Calculated properties

Task: estimate the DFT-HSE06 result for MgW4Ir5 (P4/mmm) (remark: doubtful: it includes the strain energy of another functional's geometry).
Answer: E_f -0.34 eV atom⁻¹

Q: What does DFT-PBEsol give for BaSrHfSe4 (Pm)?
A: The E_f is -1.66 eV atom⁻¹.

Task: estimate the LAK result for Tl2CS3 (thallium(I) trithiocarbonate) (C2/c) (remark: doubtful: it includes the strain energy of another functional's geometry).
Answer: E_f -0.27 eV atom⁻¹
As measured, Tl2CS3 (phase not stated) has a formation enthalpy of -87.9 kJ/mol (298 K).

Task: estimate the SOGGA result for Pt3AgAu (Cm) (remark: doubtful: it includes the strain energy of another functional's geometry).
Answer: E_f 0.00 eV atom⁻¹

Task: estimate the PET-OMat-S (machine-learned potential) result for ζ-Cu10Sn3 (P6_3/m).
Answer: E_f 0.00 eV atom⁻¹

Task: estimate the DFT-PBEsol result for Sr2NH (strontium nitride hydride) (R-3m).
Answer: E_f -0.70 eV atom⁻¹

Task: estimate the SevenNet-l3i5+D3(BJ) (machine-learned potential) result for MgGa2GeO6 (C2/c).
Answer: E_f -1.96 eV atom⁻¹

Q: What does PBEsol+D3(BJ) give for K2HSBr (P2_1/m) (remark: doubtful: it includes the strain energy of another functional's geometry)?
A: The E_f is -1.32 eV atom⁻¹.

Task: estimate the PET-OMAD-S+D3(BJ) (machine-learned potential) result for a nanosheet of HfSnS4 (Pmc2_1) (1 layer).
Answer: E_f -0.98 eV atom⁻¹

Task: estimate the DFT-HSE06 result for NiTi2O5 (Cmcm).
Answer: E_f -2.77 eV atom⁻¹

Task: estimate the DFT-PBEsol result for ordered Mg0.25Cd0.75S0.75Se0.25 (P3m1).
Answer: E_f -0.80 eV atom⁻¹

Q: What does r2SCAN+SOC give for Sc3HfCu2 (P4/mmm) (remark: doubtful: it includes the strain energy of another functional's geometry)?
A: The E_f is -0.17 eV atom⁻¹.

Task: estimate the MACE-MPA-0 (machine-learned potential) result for BaCu2P2 (P4/nmm).
Answer: E_f -0.49 eV atom⁻¹

Q: What does DFT-HSE06 give for Y8Cu5AuZn2 (I4/mmm) (remark: doubtful: it includes the strain energy of another functional's geometry)?
A: The E_f is -0.37 eV atom⁻¹.

Task: estimate the AM05 result for In2AlTe4 (I-42m) (remark: doubtful: it relaxed to a cell whose proportions differ from the given one's by over 8%).
Answer: E_f -0.27 eV atom⁻¹

Q: What does DFT (LDA) give for AgSnCl3 (R-3) (remark: doubtful: it includes the strain energy of another functional's geometry)?
A: The E_f is -0.83 eV atom⁻¹.

Task: estimate the PET-OMat-S (machine-learned potential) result for ordered Zr0.5Ti0.5Si2 (P-1).
Answer: E_f -0.57 eV atom⁻¹

Q: What does DFT (LDA) give for K2CdCl4 (C2/m) (remark: doubtful: it includes the strain energy of another functional's geometry)?
A: The E_f is -1.73 eV atom⁻¹.

Task: estimate the DFT-PBEsol result for SrCaPtAu (F-43m).
Answer: E_f -0.71 eV atom⁻¹

Q: What does DFT-r2SCAN give for Mg4Ag4BiSb3 (I4mm)?
A: The E_f is -0.21 eV atom⁻¹.

Task: estimate the DFT-HSE06 result for Sc5ZrRh4 (P4/mmm) (remark: doubtful: it includes the strain energy of another functional's geometry).
Answer: E_f -0.99 eV atom⁻¹

Task: estimate the WC result for Ba2GaSnAs (P2_1/m) (remark: doubtful: it includes the strain energy of another functional's geometry).
Answer: E_f -0.85 eV atom⁻¹

Q: What does DFT-r2SCAN give for W2S3 (P2_1/m)?
A: The E_f is -0.60 eV atom⁻¹.

Q: What does GAM give for AgIn8 (I4/mmm) (remark: doubtful: it includes the strain energy of another functional's geometry)?
A: The E_f is 0.02 eV atom⁻¹.

Q: What does DFT-HSE06 give for Cs2ScAgF6 (Fm-3m)?
A: The E_f is -3.10 eV atom⁻¹.

Q: What does DFT-HSE06 give for MoP (molybdenum phosphide) (I4_1md) (remark: doubtful: it includes the strain energy of another functional's geometry)?
A: The E_f is -0.69 eV atom⁻¹.

Q: What does DFT-PBEsol give for Mg2HfO4 (C2/m)?
A: The E_f is -3.01 eV atom⁻¹.

Q: What does DFT-r2SCAN give for ordered BaCu2Te0.25Se1.75 (Pm) (remark: doubtful: it includes the strain energy of another functional's geometry)?
A: The E_f is -1.01 eV atom⁻¹.

Task: estimate the r2SCAN+rVV10 result for SrNiPb3 (I4mm) (remark: doubtful: it includes the strain energy of another functional's geometry).
Answer: E_f -0.30 eV atom⁻¹

Q: What does r2SCAN+rVV10 give for Y2IrNi (P21/m)?
A: The E_f is -0.66 eV atom⁻¹.

Q: What does vdW-DF3-opt2 give for SrGa2Te4 (Cccm)?
A: The E_f is -0.73 eV atom⁻¹.

Task: estimate the PET-MAD-S 1.6+D3(BJ) (machine-learned potential) result for ordered Cd0.8Hg0.2S0.8Se0.2 (Cm).
Answer: E_f -0.72 eV atom⁻¹